Calculated properties

Ge vacancy defect near the (001) Ge/Al2O3 interface, Ge side of interface 1 (upper Ge(001) face adjoining Al2O3), depth 3.3 Å, site with 4 Ge neighbors by r²SCAN (remark: one site in one model; the defect moves or rebonds away from this site; its rebonding leaves an atom further out short of a bond; not converged with the cell's size; a charge may be bound only by the small cell; the same calculation in HSE06 missed its lab check) => E_t − E_v (-1/-2), Ge 0.24 eV
regular Ge-Ge bond with added F near the interface of GeO2 on Ge(001), Ge side of interface 1, d = 1.1 Å by HSE (remark: one site in one model; this method missed its lab check) => E_t − E_v (+1/-1), Ge 0.30 eV